H-terminated Si$_{0.5}$Ge$_{0.5}$(100)-(2×1), one H per dimer atom, with Cl replacing H at 6.5 nm⁻², recoil ejection of SiCl from the surface, COM kick to SiCl along the outward normal, E$_{recoil}$ = 7.543 eV, 3 Si-Ge bonds to slab, group's Si at depth 2.03 Å from topmost atom, A$_{cell}$ = 1.22 nm², T = 0 K, one run; r2SCAN molecular dynamics; Δz(SiCl, t = 129.03 fs): 3.53 angstrom; Δz(SiCl, t = 159.54 fs): 4.02 angstrom; Δz(SiCl, t = 194.42 fs): 4.52 angstrom